Simulation summary

Q: What does PBEsol+D3(BJ) give for ordered Rb₀.₅K₀.₅HInBP₂O₉ (P1, #1)?
A: The mixing energy relative to KHInBP₂O₉ and RbHInBP₂O₉ in the P-1 structure is 0.786 meV per atom.